Relaxed structures from a DFT study of interstitial C near the interface of SiO2 on the polar faces of 4H-SiC (model 3)

They can include metastable forms and reference structures, such as a clean host or a free molecule. Learned potentials proposed many of the starting structures, and made any amorphous part.

A periodic cell (C92H8O62Si119, charge +1, net moment 1 μB), relaxed in r2SCAN:
281
Lattice="11.0972 0 0 -0.4268 11.089 0 -0.2774 0.1456 26.3739" pbc="T T T"
C 4.128 4.494 0.634
C 3.276 7.486 0.621
C 0.035 0.048 0.737
C 8.033 0.787 0.661
C 5.029 1.524 0.691
C 1.961 2.176 0.736
C 10.131 3.01 0.717
C 7.135 3.764 0.67
C 1.161 5.22 0.74
C 5.512 9.645 0.679
C 9.299 5.965 0.781
C 6.314 6.708 0.76
C 0.335 8.171 0.784
C 8.509 8.981 0.81
C 2.414 10.411 0.827
Si 3.718 2.749 1.239
Si 9.768 1.263 1.266
Si 6.738 2.027 1.3
Si 0.724 3.498 1.328
Si 8.848 4.242 1.311
Si 5.855 4.982 1.31
Si 2.867 5.736 1.283
Si 8.03 7.203 1.337
Si 5.02 7.943 1.311
Si 4.191 10.885 1.277
Si -0.105 6.454 1.36
Si 2.023 8.659 1.382
Si 10.226 9.443 1.4
Si 7.176 10.186 1.365
Si 1.616 0.541 1.614
C 9.731 1.274 3.19
C 6.728 2.019 3.19
C 3.722 2.756 3.163
C 0.75 3.495 3.219
C 8.857 4.234 3.205
C 5.863 4.979 3.195
C 2.885 5.728 3.185
C -0.095 6.457 3.243
C 8.019 7.215 3.222
C 5.013 7.94 3.201
C 7.168 10.162 3.235
C 4.169 10.886 3.192
C 2.039 8.667 3.261
C 10.178 9.424 3.276
C 1.614 0.54 3.402
Si 6.302 0.297 3.842
Si 8.439 2.508 3.829
Si 5.439 3.253 3.816
Si 2.459 3.998 3.827
Si 7.579 5.474 3.833
Si 4.587 6.214 3.833
Si 6.727 8.431 3.846
Si 3.344 1.044 3.882
Si 0.309 1.792 3.9
Si 10.565 4.735 3.853
Si 1.61 6.942 3.871
Si 9.726 7.694 3.874
Si 3.745 9.168 3.86
Si 0.765 9.885 3.944
Si 8.879 10.652 3.868
C 6.303 0.291 5.735
C 8.439 2.509 5.727
C 5.445 3.253 5.714
C 2.464 3.997 5.728
C 10.575 4.737 5.746
C 7.582 5.474 5.728
C 4.59 6.214 5.726
C 6.725 8.426 5.738
C 3.331 1.041 5.766
C 0.322 1.785 5.778
C 1.613 6.949 5.76
C 9.722 7.693 5.763
C 3.742 9.171 5.752
C 0.762 9.899 5.814
C 8.871 10.645 5.758
Si 6.727 2.018 6.347
Si 5.87 4.981 6.346
Si 1.613 0.551 6.403
Si 9.715 1.282 6.38
Si 3.745 2.769 6.366
Si 0.76 3.51 6.381
Si 8.867 4.239 6.352
Si 2.891 5.717 6.372
Si -0.093 6.462 6.384
Si 8.011 7.198 6.365
Si 5.018 7.934 6.369
Si 2.044 8.668 6.407
Si 10.145 9.413 6.41
Si 7.159 10.146 6.369
Si 4.175 10.891 6.381
C 6.723 2.017 8.228
C 3.736 2.77 8.246
C 8.873 4.245 8.232
C 5.866 4.984 8.23
C 8.014 7.202 8.247
C 1.606 0.553 8.293
C 9.718 1.278 8.255
C 0.763 3.51 8.267
C 2.886 5.722 8.259
C -0.09 6.473 8.272
C 5.013 7.932 8.256
C 2.038 8.675 8.293
C 10.146 9.419 8.298
C 7.159 10.139 8.256
C 4.166 10.89 8.261
Si 7.158 3.75 8.835
Si 10.992 0.056 8.932
Si 8.011 0.78 8.864
Si 5.007 1.533 8.872
Si 2.044 2.28 8.918
Si 10.149 3.001 8.873
Si 4.158 4.485 8.883
Si 1.183 5.236 8.905
Si 9.299 5.976 8.875
Si 6.311 6.71 8.868
Si 3.311 7.437 8.918
Si 0.332 8.195 8.941
Si 8.446 8.914 8.922
Si 5.448 9.655 8.886
Si 2.461 10.402 8.914
C 8.003 0.77 10.735
C 7.159 3.755 10.697
C 6.317 6.715 10.746
C -0.113 0.066 10.841
C 4.995 1.534 10.755
C 2.046 2.289 10.824
C 10.147 2.992 10.751
C 4.149 4.487 10.772
C 1.175 5.24 10.799
C 9.312 5.982 10.755
C 3.3 7.434 10.823
C 8.456 8.906 10.835
C 5.443 9.65 10.77
C 2.456 10.411 10.805
C 0.336 8.212 10.856
Si 6.72 2.023 11.288
Si 8.875 4.247 11.308
Si 5.872 4.988 11.313
Si 1.607 0.562 11.443
Si 9.666 1.295 11.431
Si 0.739 3.518 11.409
Si -0.095 6.478 11.443
Si 8.021 7.16 11.438
Si 5.021 7.92 11.393
Si 7.154 10.14 11.393
Si 4.171 10.893 11.396
Si 3.761 2.781 11.469
Si 2.874 5.699 11.458
Si 2.05 8.704 11.481
Si 10.15 9.44 11.519
C 6.715 2.003 13.097
C 8.9 4.257 13.128
C 5.853 4.995 13.131
C 1.61 0.595 13.326
C 0.709 3.522 13.286
C -0.075 6.486 13.345
C 5.028 7.886 13.267
C 7.142 10.116 13.266
C 4.191 10.887 13.279
C 9.614 1.305 13.355
C 3.793 2.788 13.447
C 2.866 5.675 13.399
C 8.028 7.115 13.364
C 2.082 8.73 13.406
C 10.159 9.466 13.485
Si 6.323 0.34 13.779
Si 0.241 1.802 13.845
Si 6.741 8.359 13.848
Si 3.364 1.033 13.924
Si 8.282 2.661 13.865
Si 5.647 3.308 13.897
Si 10.51 4.763 13.872
Si 7.535 5.273 13.887
Si 4.621 6.147 13.866
Si 2.387 3.924 14.035
Si 1.638 6.989 13.951
Si 9.719 7.685 14.011
Si 3.853 9.164 13.966
Si 8.779 10.668 14.008
Si 0.815 9.998 14.075
C 7.163 3.739 15.116
O 6.446 0.568 15.394
O 3.437 0.866 15.549
O 0.097 1.879 15.457
O 10.205 4.831 15.5
O 4.796 5.954 15.486
H 9.719 7.637 15.493
O 6.708 8.265 15.473
O 1.726 7.152 15.568
O 4.221 9.144 15.604
O 8.458 10.695 15.642
O 2.051 3.661 15.674
O 1.046 10.252 15.721
H 7.167 3.732 16.201
Si 1.018 2.666 16.522
Si 5.555 8.76 16.499
Si 7.109 11.124 16.462
Si 2.417 0.189 16.606
Si 10.497 4.888 17.087
Si 4.662 6.088 17.084
Si 1.789 6.814 17.123
O 1.708 1.467 17.341
O 6.299 9.969 17.286
O 7.908 1.226 17.47
O 0.004 3.448 17.511
O 0.549 5.908 17.483
O 3.124 6.029 17.521
O 5.238 7.547 17.517
O 5.4 4.864 17.814
O 2.752 10.592 17.847
O 9.285 5.48 17.994
O 1.609 8.117 18.056
Si 7.598 1.712 18.959
O 6.99 3.208 18.992
Si 5.667 4.113 19.216
Si 9.56 6.274 19.403
O 10.414 7.69 19.366
Si 0.818 8.308 19.449
Si 2.586 10.558 19.454
O 6.546 0.712 19.7
O 4.426 3.18 19.679
O 8.999 1.688 19.777
O 1.14 9.85 19.85
O 8.119 6.691 19.964
O 3.801 9.598 19.958
O 3.061 0.934 20.137
O 1.861 6.074 20.149
O 10.346 5.209 20.349
O 5.938 5.229 20.352
O 5.861 7.886 20.509
C 1.675 7.133 20.711
Si 3.847 2.18 20.823
Si 6.741 6.56 20.782
Si 4.802 8.969 21.061
Si 6.315 0.642 21.313
Si 9.098 1.707 21.384
O 5.056 1.565 21.708
O 5.619 10.193 21.749
Si 10.396 4.538 21.819
O 2.91 2.995 21.851
O 9.571 3.159 21.872
O 10.126 0.611 21.971
O 7.638 1.292 21.985
O 3.872 8.179 22.123
O 3.129 5.623 22.334
O 0.785 4.356 22.408
O 7.109 6.403 22.355
Si 2.661 7.169 22.423
Si 2.368 4.238 22.713
O 9.638 5.566 22.787
O 8.739 9.618 23.25
Si 8.243 6 23.425
Si 9.498 11.041 23.426
O 2.045 7.562 23.902
O -0.129 11.012 24.104
O 2.669 4.138 24.321
O 8.655 7.27 24.318
O 9.03 0.821 24.446
Si 8.052 8.735 24.421
O 7.743 4.911 24.479
O 6.445 8.617 24.52
O 5.259 4.11 24.62
O 7.147 2.429 24.659
O 3.955 9.106 24.719
O 5.957 11.103 24.663
O 4.09 6.396 24.82
Si 3.184 7.724 25.114
Si 7.597 0.989 25.18
Si 6.749 3.872 25.19
Si 3.912 4.806 25.153
Si 5.387 9.676 25.198
Si 0.813 0.38 25.555
O 1.373 1.951 25.703
O 8.539 9.437 25.786
O 1.747 10.546 25.785
H 4.753 1.654 25.966
H 9.887 3.179 25.992
H 0.84 5.36 26.015
H 6.053 6.852 26.039
H 9.056 6.128 26.066
H 0.06 8.331 26.06

A periodic cell (C92H8O62Si119, charge +1, net moment 1 μB), relaxed in r2SCAN:
281
Lattice="11.0972 0 0 -0.4268 11.089 0 -0.2774 0.1456 26.3739" pbc="T T T"
C 4.106 4.505 0.609
C 3.292 7.491 0.637
C 0.035 0.061 0.741
C 8.029 0.804 0.668
C 5.023 1.534 0.699
C 1.956 2.188 0.745
C 10.125 3.023 0.721
C 7.117 3.772 0.675
C 1.155 5.231 0.745
C 5.513 9.659 0.686
C 9.294 5.977 0.78
C 6.31 6.72 0.764
C 0.337 8.18 0.787
C 8.511 8.993 0.812
C 2.414 10.421 0.834
Si 3.711 2.76 1.239
Si 9.766 1.275 1.271
Si 6.73 2.037 1.311
Si 0.718 3.509 1.334
Si 8.838 4.252 1.309
Si 5.84 4.993 1.305
Si 2.861 5.744 1.286
Si 8.027 7.214 1.339
Si 5.025 7.956 1.326
Si 4.188 10.894 1.286
Si -0.11 6.465 1.363
Si 2.026 8.667 1.384
Si 10.228 9.454 1.403
Si 7.177 10.199 1.369
Si 1.615 0.55 1.619
C 9.726 1.282 3.196
C 6.722 2.027 3.198
C 3.717 2.766 3.165
C 0.743 3.504 3.225
C 8.849 4.243 3.206
C 5.852 4.987 3.194
C 2.88 5.735 3.188
C -0.101 6.465 3.247
C 8.015 7.223 3.226
C 5.012 7.949 3.212
C 7.166 10.17 3.24
C 4.165 10.894 3.2
C 2.036 8.674 3.265
C 10.175 9.432 3.28
C 1.61 0.549 3.408
Si 6.298 0.304 3.849
Si 8.434 2.516 3.834
Si 5.432 3.262 3.82
Si 2.453 4.006 3.833
Si 7.571 5.481 3.835
Si 4.58 6.222 3.839
Si 3.34 1.053 3.886
Si 0.305 1.799 3.906
Si 10.558 4.742 3.857
Si 1.604 6.949 3.875
Si 9.721 7.702 3.878
Si 6.725 8.44 3.854
Si 3.74 9.176 3.867
Si 0.762 9.892 3.948
Si 8.876 10.659 3.873
C 6.297 0.296 5.742
C 8.433 2.515 5.733
C 5.437 3.259 5.719
C 2.457 4.002 5.734
C 7.574 5.478 5.731
C 4.583 6.219 5.732
C 6.72 8.431 5.745
C 3.325 1.047 5.772
C 0.316 1.79 5.784
C 10.567 4.742 5.751
C 1.606 6.954 5.765
C 9.716 7.698 5.769
C 3.736 9.176 5.76
C 0.756 9.904 5.819
C 8.866 10.65 5.764
Si 1.607 0.555 6.408
Si 9.709 1.287 6.386
Si 6.72 2.024 6.352
Si 3.737 2.775 6.372
Si 0.753 3.516 6.387
Si 8.859 4.245 6.358
Si 5.863 4.985 6.352
Si 2.884 5.722 6.379
Si -0.1 6.467 6.391
Si 8.005 7.202 6.372
Si 5.012 7.938 6.376
Si 2.037 8.671 6.414
Si 10.14 9.417 6.416
Si 7.154 10.151 6.375
Si 4.168 10.896 6.387
C 6.715 2.019 8.233
C 8.865 4.248 8.239
C 5.858 4.986 8.237
C 1.599 0.555 8.3
C 9.71 1.281 8.261
C 3.728 2.773 8.252
C 0.755 3.514 8.275
C 2.877 5.725 8.268
C -0.097 6.475 8.28
C 8.008 7.203 8.254
C 5.005 7.933 8.263
C 2.029 8.675 8.301
C 10.139 9.42 8.305
C 7.152 10.141 8.261
C 4.157 10.892 8.267
Si 7.15 3.752 8.841
Si 10.983 0.057 8.936
Si 8.003 0.781 8.868
Si 4.998 1.536 8.876
Si 2.035 2.282 8.923
Si 10.14 3.003 8.88
Si 4.149 4.488 8.891
Si 1.175 5.238 8.916
Si 9.293 5.978 8.886
Si 6.303 6.711 8.875
Si 3.302 7.438 8.927
Si 8.438 8.915 8.927
Si 5.44 9.656 8.89
Si 2.452 10.401 8.921
Si 0.324 8.196 8.95
C 7.993 0.768 10.739
C 7.151 3.754 10.704
C 10.973 0.064 10.846
C 4.985 1.534 10.759
C 2.036 2.288 10.83
C 10.139 2.992 10.758
C 4.138 4.489 10.783
C 1.166 5.241 10.814
C 9.306 5.982 10.77
C 6.309 6.714 10.752
C 3.289 7.432 10.835
C 8.447 8.904 10.84
C 5.434 9.648 10.773
C 2.444 10.405 10.812
C 0.326 8.209 10.869
Si 6.711 2.022 11.291
Si 8.868 4.246 11.318
Si 5.864 4.986 11.317
Si 1.596 0.559 11.445
Si 9.656 1.293 11.435
Si 0.729 3.515 11.417
Si 8.013 7.159 11.446
Si 5.013 7.919 11.399
Si 7.144 10.137 11.395
Si 4.159 10.89 11.394
Si 3.751 2.781 11.472
Si 2.863 5.701 11.476
Si -0.099 6.478 11.465
Si 2.039 8.697 11.496
Si 10.139 9.438 11.525
C 6.705 1.998 13.101
C 8.894 4.255 13.139
C 5.846 4.989 13.134
C 1.597 0.589 13.327
C 0.699 3.518 13.296
C 5.017 7.882 13.272
C 7.129 10.11 13.268
C 4.176 10.882 13.274
C 9.602 1.301 13.359
C 3.782 2.786 13.449
C 2.855 5.675 13.43
C -0.078 6.486 13.38
C 8.017 7.112 13.374
C 2.069 8.721 13.431
C 10.144 9.463 13.492
Si 6.306 0.331 13.771
Si 0.23 1.795 13.848
Si 3.352 1.03 13.914
Si 8.272 2.656 13.87
Si 5.637 3.302 13.9
Si 10.503 4.758 13.888
Si 7.526 5.268 13.894
Si 4.618 6.141 13.871
Si 6.728 8.354 13.855
Si 2.377 3.917 14.047
Si 1.635 6.989 14.017
Si 9.705 7.684 14.026
Si 3.841 9.161 13.969
Si 8.763 10.665 14.011
Si 0.799 9.994 14.076
C 7.153 3.731 15.12
O 6.404 0.54 15.387
O 3.422 0.866 15.538
O 0.087 1.861 15.462
O 10.209 4.82 15.52
O 4.816 5.941 15.487
H 9.698 7.644 15.509
O 6.685 8.253 15.481
O 4.202 9.141 15.605
O 8.431 10.691 15.645
O 2.037 3.646 15.685
O 1.742 7.159 15.655
O 1.024 10.243 15.724
H 7.159 3.722 16.205
Si 1.006 2.646 16.528
Si 5.527 8.747 16.503
Si 7.072 11.106 16.452
Si 2.407 0.181 16.588
Si 10.49 4.861 17.107
Si 4.689 6.049 17.085
Si 1.833 6.73 17.201
O 1.703 1.448 17.345
O 6.275 9.952 17.291
O 7.833 1.231 17.443
O -0.011 3.414 17.526
O 0.558 5.86 17.529
O 3.153 5.882 17.522
O 5.189 7.535 17.52
O 5.5 4.865 17.804
O 2.76 10.566 17.806
O 9.271 5.443 18.009
O 1.768 7.906 18.323
Si 7.553 1.655 18.952
O 7.029 3.184 19.052
Si 5.709 4.106 19.213
O 10.356 7.729 19.181
Si 9.524 6.319 19.372
Si 2.549 10.582 19.406
Si 0.736 8.324 19.493
O 4.444 3.176 19.615
O 6.462 0.689 19.685
O 8.96 1.509 19.74
O 1.069 9.906 19.721
O 8.074 6.729 19.926
O 3.732 9.62 19.959
O 3.025 0.966 20.086
O 5.934 5.224 20.359
O 10.372 5.358 20.389
O 5.77 7.874 20.526
Si 3.825 2.211 20.767
Si 6.708 6.581 20.771
Si 4.708 8.965 21.065
Si 6.245 0.623 21.304
Si 9.036 1.673 21.338
C 0.919 7.839 21.402
O 5.001 1.577 21.688
O 2.91 3.111 21.747
O 9.389 3.203 21.654
Si 10.295 4.52 21.779
O 5.526 10.184 21.762
O 10.129 0.698 22.006
O 7.592 1.236 21.966
O -0.123 8.003 21.99
O 2.671 5.769 22.07
O 3.726 8.192 22.095
O 7.099 6.447 22.336
O 0.642 4.153 22.384
Si 2.442 7.317 22.476
Si 2.233 4.286 22.61
O 9.561 5.455 22.845
O 8.719 9.681 23.25
Si 8.198 6.027 23.434
Si 9.501 11.087 23.441
O 2.008 7.585 24.03
O -0.122 11.034 24.106
O 2.646 4.258 24.191
O 8.682 7.307 24.272
Si 8.069 8.765 24.413
O 9.045 0.859 24.476
O 7.603 5.025 24.523
O 6.461 8.641 24.528
O 5.201 4.036 24.624
O 7.189 2.473 24.652
O 3.976 9.108 24.721
O 5.963 11.132 24.673
O 4.108 6.402 24.775
Si 3.884 4.816 25.113
Si 3.218 7.729 25.148
Si 7.602 1.022 25.188
Si 6.705 3.885 25.199
Si 5.401 9.697 25.206
Si 0.818 0.399 25.559
O 1.373 1.973 25.704
O 8.556 9.446 25.79
O 1.751 10.565 25.789
H 4.749 1.661 25.974
H 9.884 3.188 25.996
H 0.832 5.374 26.019
H 6.05 6.869 26.043
H 9.052 6.144 26.064
H 0.062 8.338 26.063

A periodic cell (C92H8O62Si119, charge +2), relaxed in r2SCAN:
281
Lattice="11.0972 0 0 -0.4268 11.089 0 -0.2774 0.1456 26.3739" pbc="T T T"
C 4.122 4.502 0.609
C 3.272 7.489 0.594
C 0.036 0.053 0.736
C 8.031 0.788 0.66
C 5.027 1.528 0.691
C 1.958 2.187 0.743
C 10.127 3.014 0.718
C 7.132 3.767 0.659
C 1.152 5.224 0.74
C 5.507 9.645 0.67
C 9.294 5.97 0.781
C 6.31 6.712 0.754
C 0.332 8.175 0.787
C 8.509 8.982 0.821
C 2.414 10.412 0.834
Si 3.713 2.751 1.233
Si 9.771 1.265 1.267
Si 6.735 2.028 1.301
Si 0.724 3.499 1.328
Si 8.848 4.244 1.311
Si 5.851 4.985 1.303
Si 2.86 5.741 1.27
Si 8.027 7.204 1.343
Si 5.014 7.944 1.303
Si 4.186 10.888 1.278
Si -0.108 6.459 1.363
Si 2.023 8.664 1.376
Si 10.229 9.448 1.404
Si 7.173 10.186 1.365
Si 1.623 0.547 1.613
C 9.728 1.277 3.192
C 6.727 2.024 3.19
C 3.721 2.762 3.16
C 0.745 3.5 3.222
C 8.852 4.238 3.207
C 5.859 4.981 3.19
C 2.883 5.733 3.177
C -0.1 6.462 3.246
C 8.015 7.217 3.227
C 5.009 7.943 3.196
C 7.164 10.165 3.235
C 4.168 10.89 3.193
C 2.037 8.668 3.259
C 10.175 9.428 3.28
C 1.613 0.545 3.403
Si 6.3 0.3 3.843
Si 8.439 2.511 3.829
Si 5.437 3.257 3.814
Si 2.456 4.002 3.822
Si 7.577 5.476 3.833
Si 4.583 6.217 3.827
Si 6.723 8.435 3.845
Si 3.342 1.049 3.88
Si 0.309 1.795 3.9
Si 10.563 4.737 3.853
Si 1.607 6.946 3.867
Si 9.724 7.699 3.875
Si 3.742 9.171 3.857
Si 0.765 9.889 3.941
Si 8.878 10.655 3.868
C 6.301 0.297 5.74
C 8.438 2.514 5.732
C 5.444 3.257 5.717
C 2.462 4.002 5.729
C 7.579 5.478 5.732
C 4.588 6.218 5.726
C 6.721 8.431 5.741
C 3.328 1.046 5.769
C 0.319 1.789 5.783
C 10.571 4.741 5.751
C 1.61 6.953 5.762
C 9.718 7.699 5.768
C 3.74 9.175 5.754
C 0.759 9.903 5.816
C 8.868 10.651 5.763
Si 6.726 2.024 6.347
Si 5.868 4.986 6.343
Si 1.61 0.554 6.4
Si 9.713 1.287 6.381
Si 3.742 2.775 6.362
Si 0.756 3.515 6.378
Si 8.864 4.244 6.353
Si 2.888 5.723 6.366
Si -0.097 6.468 6.382
Si 8.007 7.204 6.364
Si 5.015 7.939 6.366
Si 2.04 8.672 6.404
Si 10.141 9.419 6.408
Si 7.156 10.152 6.369
Si 4.171 10.895 6.379
C 6.726 2.02 8.237
C 3.737 2.774 8.25
C 8.871 4.249 8.242
C 5.866 4.988 8.236
C 1.604 0.555 8.301
C 9.717 1.282 8.266
C 0.761 3.514 8.274
C 2.884 5.728 8.262
C -0.093 6.479 8.279
C 8.012 7.208 8.255
C 5.011 7.937 8.261
C 2.034 8.68 8.299
C 10.143 9.425 8.307
C 7.158 10.145 8.265
C 4.163 10.892 8.268
Si 7.156 3.755 8.836
Si 10.989 0.062 8.933
Si 8.012 0.784 8.871
Si 5.009 1.537 8.864
Si 2.042 2.283 8.908
Si 10.146 3.005 8.874
Si 4.156 4.494 8.876
Si 1.18 5.242 8.897
Si 9.294 5.981 8.874
Si 6.307 6.715 8.866
Si 3.307 7.445 8.911
Si 0.327 8.203 8.936
Si 8.442 8.92 8.923
Si 5.448 9.66 8.885
Si 2.457 10.406 8.915
C 7.158 3.757 10.711
C 8.01 0.772 10.759
C 5.003 1.534 10.752
C 2.049 2.288 10.824
C 10.148 2.996 10.767
C 4.147 4.498 10.776
C 1.171 5.247 10.802
C 9.305 5.987 10.767
C 6.314 6.721 10.753
C 3.297 7.444 10.829
C 5.447 9.654 10.779
C 2.452 10.412 10.824
C -0.114 0.071 10.861
C 0.33 8.221 10.867
C 8.453 8.912 10.853
Si 6.725 2.022 11.291
Si 8.875 4.249 11.309
Si 5.872 4.993 11.308
Si 1.604 0.567 11.447
Si 9.672 1.298 11.449
Si 3.772 2.781 11.437
Si 0.748 3.516 11.39
Si 2.869 5.715 11.441
Si -0.099 6.487 11.425
Si 8.015 7.167 11.438
Si 5.022 7.926 11.389
Si 7.154 10.142 11.409
Si 4.175 10.894 11.384
Si 2.043 8.701 11.482
Si 10.145 9.447 11.526
C 6.722 2.002 13.111
C 8.905 4.262 13.147
C 5.852 5.002 13.138
C 0.735 3.528 13.283
C -0.086 6.499 13.345
C 5.019 7.892 13.276
C 7.136 10.117 13.305
C 4.189 10.887 13.274
C 1.606 0.604 13.354
C 9.625 1.315 13.414
C 3.813 2.789 13.403
C 2.855 5.699 13.413
C 8.016 7.123 13.384
C 2.066 8.72 13.45
C 10.15 9.474 13.527
Si 6.316 0.341 13.793
Si 10.539 4.765 13.801
Si 3.375 1.043 13.89
Si 0.254 1.824 13.881
Si 8.283 2.661 13.879
Si 5.651 3.309 13.884
Si 7.533 5.283 13.889
Si 4.615 6.153 13.853
Si 6.724 8.357 13.875
Si 2.44 3.932 13.971
Si 1.605 6.987 13.973
Si 9.703 7.691 14.012
Si 3.84 9.169 13.951
Si 0.811 10.006 14.089
Si 8.765 10.675 14.054
C 7.161 3.747 15.126
O 6.404 0.563 15.42
O 3.474 0.894 15.521
O 0.169 2.007 15.518
O 10.348 4.864 15.489
O 4.72 5.922 15.49
H 9.704 7.61 15.503
O 6.634 8.212 15.512
O 2.246 3.661 15.627
O 4.151 9.141 15.605
O 1.5 7.096 15.684
O 8.416 10.708 15.703
O 1.082 10.247 15.755
H 7.141 3.729 16.212
Si 1.259 2.691 16.489
Si 5.466 8.736 16.507
Si 7.045 11.114 16.503
Si 2.499 0.18 16.579
Si 10.448 4.663 17.024
Si 4.554 6.027 17.069
Si 1.807 6.854 17.203
O 6.228 9.933 17.306
O 1.825 1.464 17.352
O 0.452 3.658 17.548
O 2.967 5.808 17.474
O 5.015 7.526 17.512
O 7.799 1.212 17.555
O 5.344 4.872 17.85
O 0.137 6.243 17.756
O 2.875 10.584 17.803
O 9.097 4.722 17.885
O 1.907 7.931 18.375
C 10.463 6.743 18.759
Si 7.489 1.715 19.04
O 6.917 3.246 19.108
Si 5.548 4.111 19.258
Si 9.171 5.478 19.325
O -0.371 7.787 19.38
Si 2.7 10.627 19.402
O 4.324 3.154 19.647
O 6.423 0.723 19.767
O 7.912 6.277 19.823
Si 1.206 8.412 19.753
O 1.213 9.992 19.765
O 8.88 1.723 19.881
O 3.776 9.53 19.941
O 3.12 0.948 20.137
O 10.145 4.695 20.323
O 5.658 5.221 20.435
O 5.92 7.901 20.468
Si 6.595 6.476 20.8
Si 3.815 2.211 20.865
Si 4.776 8.899 21.058
O 1.454 7.721 21.155
Si 6.201 0.604 21.388
Si 8.978 1.615 21.494
O 5.011 1.619 21.779
O 2.839 3.037 21.823
O 5.471 10.159 21.787
Si 10.237 4.33 21.94
O 10.096 0.57 21.975
O 3.89 7.995 22.044
O 7.555 1.116 22.073
O 9.294 3.057 22.135
O 2.649 5.671 22.089
O 7.079 6.382 22.324
Si 2.497 7.253 22.36
O 0.612 4.09 22.49
Si 2.215 4.233 22.7
O 9.581 5.596 22.65
O 8.754 9.594 23.258
Si 8.217 5.99 23.409
Si 9.508 11.016 23.459
O 2.007 7.63 23.868
O -0.113 11.02 24.101
O 2.664 4.204 24.253
O 8.643 7.252 24.284
O 9.025 0.813 24.445
O 7.759 4.867 24.429
Si 8.049 8.723 24.43
O 6.443 8.606 24.508
O 7.122 2.414 24.648
O 5.262 4.141 24.593
O 4.044 6.406 24.733
O 3.961 9.108 24.669
O 5.963 11.09 24.651
Si 3.909 4.829 25.132
Si 3.166 7.745 25.082
Si 7.59 0.983 25.187
Si 6.742 3.862 25.185
Si 5.384 9.67 25.196
Si 0.829 0.389 25.562
O 1.369 1.964 25.692
O 8.543 9.415 25.788
O 1.749 10.54 25.779
H 4.752 1.653 25.965
H 9.885 3.18 25.993
H 0.824 5.367 26.015
H 6.052 6.856 26.032
H 9.054 6.131 26.066
H 0.055 8.336 26.063
